formula; symmetry; functional; remark; enthalpy of formation [eV atom⁻¹]
ordered Sn0.2Ge0.8; C2/m, #12; DFT (PBE); doubtful: it includes the strain energy of another functional's geometry; 0.04